* SiTe₂ [P-3m1, trigonal], on the lattice of VTe2: vdW-DF-C09 N(EF) 0.442 states/eV per atom, average vF 7.054 10⁵ m/s
* TiSi2-type TiGe₂: PBE (remark: doubtful) N(EF) 0.369 states/eV per atom
* CoNiSi [P6₃/mmc, hexagonal], on the lattice of PdNiSi: revPBE N(EF) 0.855 states/eV per atom, spin polarization near EF -37.17 %, maximum site-projected spin moment 1.118 Bohr magnetons
* MoP [P6₃/mmc, hexagonal], -1.5% uniaxial strain along [1-100]: r2SCAN (remark: doubtful) N(EF) 0.419 states/eV per atom
* PbRuO₃ [Pm-3m, cubic], on the lattice of BaRuO3: r2SCAN N(EF) 0.261 states/eV per atom, spin polarization near EF -59.74 %, maximum site-projected spin moment 1.311 Bohr magnetons
* Mo2IrCu [Pmm2], at 4 GPa: LDA N(EF) 0.659 states/eV per atom, average vF 4.149 10⁵ m/s
* ReWS₂Se₂ [P-6m2, hexagonal], +2% uniaxial strain along [1-100], other dimensions held: PBE+D3(BJ) N(EF) 0.482 states/eV per atom, strain energy 3.724 meV/atom, uniaxial normal stress (compression negative) 3.481 GPa
* Al₄C₂Ge [R3m, rhombohedral]: PBE N(EF) 0.246 states/eV per atom
* alpha-SnO, -1.5% biaxial strain in the (001) plane: r²SCAN+rVV10 N(EF) 0.020 states/eV per atom
* CdGeN₂ [P3m1, trigonal], +3% biaxial strain in the (10-10) plane, other dimensions held: PBEsol N(EF) 0.135 states/eV per atom, strain energy 22.32 meV/atom, direction-averaged in-plane stress σip (positive for tension) 8.290 GPa
* TaCrC₂ [R-3m, rhombohedral], on the lattice of TaWC2: AM05 N(EF) 0.489 states/eV per atom, average vF 4.296 10⁵ m/s, spin polarization near EF 31.91 %, maximum site-projected spin moment 1.958 Bohr magnetons
* B1 TiC: optB86b-vdW N(EF) 0.153 states/eV per atom, average vF 5.623 10⁵ m/s
* MoN [P63/mmc], +1% biaxial strain in the (0001) plane: revPBE N(EF) 0.407 states/eV per atom, strain energy 4.442 meV/atom, direction-averaged in-plane stress σip (positive for tension) 6.649 GPa
* B1 InN: WC N(EF) 0.014 states/eV per atom
* Pb₂ZrNbO₆ [Pmm2, orthorhombic]: PBEsol N(EF) 0.269 states/eV per atom
* HgTe [Fm-3m], on the lattice of PbTe: LDA N(EF) 0.770 states/eV per atom, average vF 6.443 10⁵ m/s
* γ-TiCu: PBEsol N(EF) 0.619 states/eV per atom, average vF 3.908 10⁵ m/s
* SnAu [P63/mmc]: r²SCAN+SOC N(EF) 0.389 states/eV per atom
* Mo₂AlCu [Pmm2, orthorhombic], at 8 GPa: PBEsol N(EF) 0.639 states/eV per atom, average vF 3.579 10⁵ m/s
* Al [Fm-3m]: PBE+rVV10L N(EF) 0.422 states/eV per atom
* GaP [I4mm, tetragonal], at 1.5 GPa: LDA N(EF) 0.358 states/eV per atom, average vF 8.658 10⁵ m/s
* TiNi [P4/nmm]: r2SCAN N(EF) 1.086 states/eV per atom, average vF 2.133 10⁵ m/s
* MoGeC2 [P63mc], at 6 GPa: WC N(EF) 0.220 states/eV per atom
* Y₂MnNiPb₂ [P-4m2, tetragonal]: PBEsol N(EF) 0.790 states/eV per atom, spin polarization near EF -43.28 %, maximum site-projected spin moment 3.500 Bohr magnetons
* Al₂PN [P-4m2, tetragonal]: revPBE N(EF) 0.084 states/eV per atom
* Y2MnFePb2 [P-4m2]: r2SCAN N(EF) 0.606 states/eV per atom, spin polarization near EF -62.27 %, maximum site-projected spin moment 3.916 Bohr magnetons
* body-centered cubic W: PBEsol N(EF) 0.453 states/eV per atom, average vF 8.248 10⁵ m/s, G_VRH 157.7 GPa, E_Hill 407.4 GPa, elastic modulus C11 548.6 GPa, elastic modulus C12 213.8 GPa; vs expt.: shear modulus = 160 GPa (bcc, polycrystal), Young's modulus = 390 GPa, C11 = 501 GPa (bcc), C12 = 198 GPa (bcc, single crystal, 298 K)
* CoTe [P6₃/mmc, hexagonal], -0.75% biaxial strain in the (0001) plane: r²SCAN+SOC N(EF) 0.632 states/eV per atom, strain energy 1.298 meV/atom, direction-averaged in-plane stress σip (positive for tension) -1.681 GPa
* CdIn₂SnO₄ [P-3m1, trigonal]: LDA (remark: doubtful) N(EF) 0.246 states/eV per atom
* La₂TiGaO₆ [P4/mmm, tetragonal], at 20 GPa: PBEsol+U (remark: doubtful) N(EF) 0.305 states/eV per atom, spin polarization near EF 61.66 %
* ScSbSTe2 [R3m]: PBE+D3(BJ) N(EF) 0.009 states/eV per atom
* Zr₂CN [P4/mmm, tetragonal], +2.25% uniaxial strain along [100]: PBEsol N(EF) 0.245 states/eV per atom, average vF 7.920 10⁵ m/s, strain energy 7.725 meV/atom, uniaxial normal stress (compression negative) 8.953 GPa